crystal  symmetry  case  functional  remark  result
Pd3Cu2  R-3m  at 8 GPa  HISS  -  V/N 13.3 Å³/atom
Ca6ZrSe8  Fm-3m  +1.2% biaxial strain in the (111) plane  r2SCAN  -  cell parameter a 11.84 Å; volumetric mass density 3.857 g/cm³; mean nearest-neighbour distance 2.855 Å; shortest Zr nearest-neighbour distance 2.739 Å; longest Zr bond length in the first coordination shell 2.739 Å; ε_⊥ (normal to the (111) plane) -0.849 %
Al4NP2As  Pmm2  -  r2SCAN  -  min. optical phonon freq. at Γ (imag. as negative) 103.6 1/cm
TlLiCu2Br4  I222  -  PET-OMAD-S (machine-learned potential)  -  formation energy per atom -0.77 eV/atom
ZnVN2  R-3m  -  r2SCAN  -  (ρλ)_ab 6.391 10⁻¹⁶ Ω m²; product of resistivity and electron mean free path along the c direction 65.80 10⁻¹⁶ Ω m²
TaMo3CN  Cm  -  r2SCAN  -  calculated band gap E_g 0.00 eV
InAl2BP4  R3m  at 4 GPa  HSE06  -  calculated band gap E_g 0.90 eV
NbSi  Cmcm  -  N12-SX  -  calculated band gap E_g 0.00 eV
Ba2Ag2AsBi  P-6m2  -  r2SCAN  without LO-TO splitting  highest Γ-point phonon frequency 148 1/cm
MgCd2Zn3Te6  P3m1  -  r2SCAN  -  formation energy per atom -0.63 eV/atom
TiZnAl  P-6m2  -  r2SCAN  -  resistivity ρ at 300 K 28.0 μΩ cm
SnPtS2Se2  P-3m1  -2% biaxial strain in the (0001) plane  rVV10  -  E_strained − E_unstrained 7.231 meV per atom; avg. in-plane stress (+ = tension) -2.526 GPa
Pt3TeS5  Cm  +1.5% uniaxial strain along [010]  rVV10  -  V/N 20.7 Å³/atom
BaTiMnAs2O  Pmmm  -  PBEsol  -  longitudinal acoustic velocity (polycrystalline average) 4.712 km/s; polycrystalline transverse sound velocity 2.680 km/s; θ_D from the mean sound velocity 334.8 K
Li3BrICl  Cc  -0.75% biaxial strain in the (100) plane  PBEsol  -  E_strained − E_unstrained 0.318 meV per atom; avg. in-plane stress (+ = tension) -0.273 GPa
Ti3TaCN3  P4/mmm  -  GFN1-xTB (tight binding)  -  bulk elastic modulus 261 GPa
Y3HfO  Pm-3m  -  r2SCAN  -  resistivity ρ at 300 K 56.0 μΩ cm
Al5AsSb4  R3m  -  r2SCAN  without LO-TO splitting  highest Γ-point phonon frequency 359 1/cm
RbY2TlTe4  P-6m2  -  vdW-DF-C09  -  direction-averaged hole mass m_h (harmonic mean) 0.487 m₀
RuCu2Al  F-43m  -  LDA  -  formation energy per atom -0.14 eV/atom
CaZrCl6  Fm-3m  -  HSE06  -  calculated band gap E_g 4.56 eV
CaNiPt2Al2  Cmmm  -  HSE06  -  calculated band gap E_g 0.00 eV
TiCuPtAl  F-43m  -  EAM (force field)  -  min. optical phonon freq. at Γ (imag. as negative) 120.6 1/cm
Gd2ScInO  P4/mmm  -  HSEsol  not the ground state  V/N 20.5 Å³/atom